According to ωB97M-V/SMD//B3LYP-D4, the third intermediate in the aqueous cleavage of the Si-N bond of Si(CH2SiH3)(OH)2-NHSiH3 (a cluster model of SiCN) by F⁻ with NH4⁺ (3 further explicit waters, etchant at 1 mol/L, its parts already together, associative path; at this point: adduct) has a Wiberg bond index of the Si–N bond to the leaving group of 0.30, an IAO charge on the central Si atom of 1.76 e, an IAO partial charge of the leaving nitrogen atom of -0.94 e and a Wiberg index of the Si–F bond just formed of 0.47.

According to r²SCAN, Mn diffusion via vacancies in NbAl3 (space group I4/mmm, tetragonal) (substitutional on the Al site, paired with an Al vacancy, chemical potentials limited by the elemental phases or spontaneous vacancy formation, competing compounds neglected) (remark: this method missed its lab check; diffusion in real samples may be far faster) has an E_a for diffusion, equilibrium c_v, Nb-rich of 3.05 eV and an E_a for diffusion, equilibrium c_v, Al-rich of 3.70 eV.

At the HSE level, a pair made of H at an interstitial site and Zn on the Ga site in β-Ga2O3 (charge +1, spin 1/2, on the Ga site with 4 O at a mean 1.84 Å, about C1 symmetry, nucleus: H with 1 O at 1.02 Å, part of the defect, 3.27 Å from the atom with the most spin) shows an isotropic hyperfine constant a of the ¹H nucleus of 0.00 MHz, an axial component b of the ¹H hyperfine tensor (with A∥ = a + 2b) of 1.74 MHz and a spin-up minus spin-down electron count in the atom's Voronoi cell of 0.000 electrons.

According to PBEsol on r²SCAN geometries, an extra Co atom in amorphous SiO2 with one OH group to six Si (charge +1, mean over cells) (remark: not checked against measurements; the glass is a bond-switching model) has an overall barrier to travel 10 Å from the most stable position of 0.86 eV.

At the ωB97M-V//r²SCAN+rVV10 level, the reaction O-Mn(EtCp)* + HCOOH → O-Mn(O2CH)* + EtCpH (co-reactant's ligand exchange; following O-H* + Mn(EtCp)2 → O-Mn(EtCp)* + EtCpH; the grafted Mn is bonded to one O and one OH of the surface) on α-cristobalite SiO2(101) surface with a single-silanol density of 4.9 nm⁻² (cell cross-section 1.63 nm² parallel to the surface) (remark: r2SCAN+rVV10 missed its lab check on barriers) shows an energy barrier measured from the adsorbed state of 0.65 eV, a TS energy vs. separated reactants of -0.34 eV, a ΔE‡_rev (adsorbed products) of 0.91 eV and an overall reaction barrier, maximum energy rise from any state to a subsequent state, including product desorption of 0.89 eV.

At the r²SCAN+rVV10 level, the band of the antisymmetric C-H stretch of CH3 bonded to C (2 modes per cell) at the reacting site after the step Ru(EtCp)2 → C14H17Ru* + H* (Ru(EtCp)2 dissociates at a C-H bond of an ethyl's CH3) on bare Ir(111) (1.0 nm² cell) (remark: such values missed their lab check in r2SCAN+rVV10; the product may have lower forms) shows a ν̃_harm of the band's lowest-wavenumber component of 3067 cm^-1 and a harmonic wave number of the uppermost mode in the band of 3082 cm^-1.

According to ωB97X-D3(BJ), the TS for gas-phase protolytic ligand exchange between ZrCl4 and CH3CH(CH3)OH forming Zr(CH3CH(CH3)O)Cl3 with release of HCl (on the singlet potential energy surface) has an absolute value of the imaginary frequency of 452 cm^-1 and a Hirshfeld fragment charge (first reactant) of -0.06 e.

According to r²SCAN+rVV10 on rescaled rev-vdW-DF2 geometries, Sc_Co in CoSi(100) (Co/Si-terminated, site depth 0.9 Å) (Sc does not stay on-site when relaxed) (remark: the same calculation in rev-vdW-DF2 missed its lab check on pure metals; the slab may have a lower magnetic state) has an impurity segregation energy, E(this site) − E(same site type 4.3 Å deep) of -2.81 eV.

At the HISS level, C substituting for O near the a-HfO2/a-InGaZnO4 interface (at a depth of 0.9 Å in amorphous InGaZnO4 from interface 1) (remark: one site in one model; a metastable level in HSE06; the glass itself may hold the carrier; includes a wider rearrangement of the stack; the same calculation in HSE06 missed its lab check) shows a Fermi level above the amorphous InGaZnO4 VBM at which charge states +3 and +2 have equal formation energy of 3.15 eV and a Fermi level above the amorphous InGaZnO4 VBM at which charge states +1 and 0 have equal formation energy of 3.55 eV.

At the harmonic transition-state theory on RPBE//rev-vdW-DF2 level, the ε-TaN(10-11) surface reaction TaNI4(ad) + H(ad) → TaNI3(ad) + HI(ad) (N termination) (remark: the path's real top is probably higher; only an estimate, as no saddle converged) shows a log10 k_b (s⁻¹ per site, unit coverages) at 300 °C of 1.2.

At the r²SCAN+rVV10 level, the reaction Al-O + CH3OH → Al-OCH3 + H-O of one molecule with one Al-O bond in LaAlO3 in the amorphous state (for the bond with the lowest-energy transition state found) (remark: barely checked against measurements; a learned potential made the glass; probably about 0.2 eV too low, to judge by coupled cluster on molecules; the search is unsure in glasses with a metal; the molecule may have easier ways to react; the attacked bond doesn't fully break) shows an activation energy relative to the molecule's lowest-energy state next to the bond of 0.41 eV.

According to GGA-PBEsol, the band of the Si-H stretch of SiH bonded to three Si (2 modes per cell) at the reacting site before the step Br* + H* → HBr(g) (at two bonded surface atoms (Ge-Br and Ge-H)) on (110)-oriented silicon with hydrogen surface termination outside the reaction site (cell covering 1.3 square nanometres) (remark: not checked against measurements; rough, from few k-points) has a per-cell infrared absorption intensity summed over x and y in the surface plane of 37 km/mol.

At the ωB97X-D3(BJ) level, the transition state of the gas-phase ligand exchange W(CH3)3F3 + Al(CH3)3 → W(CH3)4F2 + Al(CH3)2F (singlet path, step 1 of 2) shows a W-F internuclear distance for the bond broken in going from reactants to products of 2.03 Å, a Mayer bond order of the W–F bond broken in the reaction of 0.50, an Al-C internuclear distance for the bond broken in going from reactants to products of 2.01 Å, a Mayer bond order of the Al–C bond broken in the reaction of 0.83, a tungsten–carbon distance for the bond that the reaction forms of 3.08 Å and a W–C Mayer BO (bond made in the reaction) of 0.28.

At the HSE06 on r²SCAN geometries level, a Zn atom (bonded to 5 O; to 4 O without the defect; 2.62 Å from the defect) (the lower in coupling of 2 such) at interstitial H (charge +1; as a hydroxyl; nearest metals Ga at 2.3 Å, Zn at 2.6 Å, Zn at 2.6 Å, Ga at 3.0 Å and Zn at 3.3 Å) in amorphous GaZnO_x (Ga/Zn = 2/1) (remark: such values missed their lab check; a learned potential made the glass) shows a ⁶⁷Zn quadrupole coupling C_Q (eQV_zz/h) of 9.4 MHz.

At the r²SCAN+rVV10 level, bare TiO2-terminated tetragonal SrTiO3(001) after adsorption of 5.0 HF per nm² (simulation cell with a 1.21 nm² cross-section parallel to the surface) (remark: a rebuilt layer, which a real surface needn't reach) shows a ⟨q_Bader⟩ before modification, lifted surface O bonded to 1 added H of -1.25 e, a mean Bader charge after the modification, lifted surface O bonded to 1 H of the added atoms of -1.20 e, an average length on the unmodified surface of the back bonds to Ti that stay intact, for surface O later lifted and bonded to 1 added H of 2.049 Å and an O–Ti bond length following modification, averaged over the intact back bonds of raised surface O bonded to 1 added H of 1.896 Å.

According to RPBE ΔSCF on r²SCAN+rVV10 geometries, a C atom (bonded to H, 2 C and Co) of intact adsorbed CoCp(CO)2 on bare, unpassivated (100) TiN (surface concentration Γ = 0.86 nm⁻²) (remark: its lab check passed, but had no case like this; partly dissociated, with a bond stretched by over 18%) has a C 1s binding energy (referenced to the Fermi level, calibrated to one measured line) of 284.44 eV.

According to HISS, an N vacancy with 2 H atoms added near the interface between Al2SiO5 and GaN(0001) (d = 1.5 Å into GaN, interface 1: Ga-polar GaN(0001)/Al2SiO5) (remark: one site in one model; shallow levels aren't counted; the passivant doesn't stay bonded at the defect; the defect moves or rebonds away from this site; includes a wider rearrangement of the stack; its depth differs with its charge) has a stable defect charge at E_F − E_V = 0, with E_V that of GaN of 5 e and a stable charge state at the CBM of GaN of -1 e.

At the r²SCAN level, C on Si's site near the interface of SiO2 on the polar faces of 4H-SiC (1.4 Å into the 4H-SiC from interface 2, the C face, (000-1), of 4H-SiC against SiO2) (remark: one site in one model; includes a wider rearrangement of the stack; the same calculation in HSE06 missed its lab check) shows a defect level (+2/0) above E_V of 4H-SiC of 0.19 eV.

At the r²SCAN on HSE06 geometries level, Ga on Hf's site next to W on Hf's site in HfZrO4 (space group Pc) (polar orthorhombic phase, Hf and Zr in alternate (001) planes, charge -2, spin 3/2, about C1 symmetry, nucleus: O with 1 Hf at 2.03 Å and 2 Zr at 2.03 to 2.15 Å, 2.86 Å from the atom with the most spin) shows a C_Q(¹⁷O) of 0.87 MHz and a spin-up minus spin-down electron count in the atom's Voronoi cell of 0.034 electrons.

According to binary-encounter-Bethe (BEB) theory on G0W0 levels//ωB97X-D3(BJ), gaseous SiH3(NSi2H6) (name: trisilylamine (TSA)) (remark: not checked against measurements) has a rate coefficient for ionization by electron impact (Maxwell–Boltzmann distribution, k_BT_e = 2 eV) of 2.8e-16 m³/s, a rate coefficient for ionization by electron impact (Maxwell–Boltzmann distribution, k_BT_e = 3 eV) of 2.8e-15 m³/s, a rate coefficient for ionization by electron impact (Maxwell–Boltzmann distribution, k_BT_e = 5 eV) of 2e-14 m³/s and a rate coefficient for ionization by electron impact (Maxwell–Boltzmann distribution, k_BT_e = 10 eV) of 1.1e-13 m³/s.

According to PBEsol ΔSCF on r²SCAN geometries, a pair made of a vacancy on the Be sublattice and B on the Be site in wurtzite BeO (charge -1, atom: O with 3 Be at 1.53 to 1.55 Å, 1.8 Å from the defect) (remark: such values missed their lab check) has an O 1s core-level shift relative to the perfect crystal of -2.15 eV.

According to LDA, P42/nmc-phase Hf0.5Zr0.5O2 whose cation sites are 6.25% Mg and whose O sites are 3.12% vacant, the vacancies compensating the dopant (0% biaxial strain relative to the polar phase's (001) plane, lowest-energy orientation for this phase, one Hf15Zr15Mg2O62 SQS cell) (remark: the same calculation in r2SCAN+rVV10 missed its lab check) has an energy above the polar Pca2_1 film of -2.5 meV per formula unit.

At the HSE level, Zn on In's site next to interstitial F in bixbyite In2O3 (space group Ia-3) (in its lowest form at each charge) (remark: the supercell may bias an open shell's anisotropy; not checked against measurements) shows a minimum dE_f/dε over defect orientations for biaxial tensile strain in the (001) plane, q = -1, E_F at the VBM of -64 meV/%, a largest (most positive) strain derivative of the formation energy among defect orientations, (001) biaxial tension, charge state -1, Fermi level at the valence band maximum of -27 meV/%, a strain derivative of the defect formation energy for uniaxial stress along [110] (tensile strain positive), charge state -1, E_F at the VBM, minimum over defect orientations of -71 meV/% and a strain coefficient of the formation energy (tension positive) for uniaxial loading along [110] with free lateral relaxation, most positive over orientations, charge -1, Fermi level at E_V of 27 meV/%.

According to r²SCAN+rVV10, a single Ni adatom on Al(111) under 1.5% of biaxial compression has an adatom–Al bond length (shortest) at the most stable site of 2.22 Å, a Δz from the clean surface's topmost atom, at the most stable binding site of 1.40 Å, an absolute Hirshfeld spin moment of the adatom at its most stable site of 0.00 Bohr magnetons and an energy in the hcp hollow less that in the fcc hollow of -0.008 eV.

At the PBEsol with a finer k-mesh on r²SCAN+rVV10 geometries level, a tetragonal P4mm KNbO3(001) slab between two Ni-terminated NiAl(001) contacts held at the same potential (film of 16 cation layers, bottom termination NbO2, top termination KO, CsCl-structure NiAl electrodes matched to the film lattice, ideal abrupt interfaces, single-domain, P directed away from the bottom interface) (remark: the same calculation in HSE06 missed its lab check; sensitive to the k-mesh; carriers spilled into the film in r2SCAN+rVV10, so barriers and fields reflect a pinned band edge, not the interface) shows an electron barrier Φ_e at the interface with negative bound polarization charge of -0.06 eV, an n-type Schottky barrier with polarisation pointing towards the interface of -0.11 eV, a φ_Bp at the interface where P points from the electrode into the film of 1.61 eV and a hole Schottky barrier height with polarization pointing toward the interface of 1.66 eV.

According to r²SCAN+rVV10, Sc-P co-doped Pbcn HfO2 (3.12 cat.% Sc, 3.12 cat.% P) (relaxed lattice parameters and positions (zero stress), one Hf30ScPO64 SQS, no configurational averaging) (remark: not checked against measurements) has a smallest of the three pseudocubic lattice parameters of 4.906 Å, an intermediate pseudo-cubic cell parameter of 5.156 Å and a longest pseudocubic lattice parameter of 5.695 Å.

At the r²SCAN on r²SCAN+rVV10 geometries level, a C atom (bonded to 2 F and 2 C; one of 4 alike) of intact adsorbed octafluorocyclobutane on bare AlN(10-10) (coverage 1.08 per nm²) (remark: less sure, as electrons probably drifted into a level that the hole pulls down) shows a Q_Bader of C (final state, incl. core-hole charge) of 0.41 e and a number of electrons gained by the adsorbate on core-hole formation from Bader analysis, which overestimates the charge transfer of 0.22.

At the r²SCAN+rVV10//rev-vdW-DF2 level, the reaction AlH(Cp)* → Al(Cp)* + H* on Al-terminated Ni2Al3(10-11) (remark: this method puts whole depositions too far uphill) shows a ΔE of reaction with adsorbates at infinite separation of 0.00 eV.

According to r²SCAN, an O atom (bonded to 4 Zn; 2.52 Å from the defect) at an O vacancy holding two H (charge +2; as one H on metal and a hydroxyl; the missing O was bonded to 4 Zn; nearest metals Zn at 1.7 Å, Zn at 2.0 Å, Zn at 2.2 Å, Zn at 2.6 Å and In at 3.1 Å) in amorphous InZnO_x (In/Zn = 1/5) (remark: such values missed their lab check; a learned potential made the glass; includes a lasting rearrangement of the glass; the sign means little, as η is near 1) has a ¹⁷O QCC (C_Q) of 1.27 MHz and a η_Q of 0.90.

At the optB88-vdW//rev-vdW-DF2 level, H2 on MeCp-covered Ru(0001) (MeCp coverage 2.5 nm⁻²) (1.59 nm² of surface per periodic cell) (remark: the same calculation in rev-vdW-DF2 missed its lab check on clean surfaces; an adsorbed state may be short-lived; it may split as it lands; the clean surface's cell may differ in width) shows a change in adsorption energy relative to the clean surface (positive = weaker binding) of 0.17 eV.

According to GGA-PBEsol, the band of the rock of NH2 bonded to Si (6 modes per cell) at the reacting site before the step N-H* + HfBr4 → N-HfBr3* + HBr on (0001) face of beta-Si3N4 carrying 6.0 NH2 sites and 6.0 NH sites per nm² (cell covering 1.5 square nanometres) (remark: not checked against measurements) has an infrared intensity I_⊥ (per cell, field perpendicular to the surface plane) of 9.4 km/mol.

According to optB88-vdW//rev-vdW-DF2, the decomposition of surface-bound Al(CH2CHCH2)Cl to surface-bound AlCl and CH2CHCH2 on aluminum-terminated NiAl(100) (remark: the same calculation in rev-vdW-DF2 missed its lab check; the saddle has no imaginary mode on a rigid slab; the barrier may be too low, as DFT didn't follow the whole path) has a forward activation barrier from the adsorbed reactant of 0.23 eV.